Computed values

Crystal	Space group	Functional	Bulk modulus [GPa]
MnAg<sub>3</sub>S<sub>4</sub>	#121	GGA-PBEsol	72